Computed values

Formula, Space group, System, Method, Bulk modulus [GPa]
Co₇Al, Fm3̄m, -, PBEsol, 222
CoRhAs₂, Pmn2₁, -, PBEsol, 176
BaTl2Se2O8, R-3m, -, SevenNet-0 (machine-learned potential), 13
AuCu3-type UAl₃, -, -, r²SCAN, 91
NaAuCl₄, P2₁/c, -, PET-OMAD-S+D3(BJ) (machine-learned potential), 18
AgCdInSe3, Cm, Cm order with 57% unlike pairs, SevenNet-l3i5+D3(BJ) (machine-learned potential), 49
Ag₄PbBi, F4̄3m, -, PBEsol, 84
C7H7NO2Se4, P21/c, -, rVV10, 16